Simulation summary

AlBiGaSb in I212121, orthorhombic was studied in r²SCAN+SOC, where its energy of mixing from Ga2SbBi and Al2SbBi in the P-4m2 structure equals 4.911 meV/atom.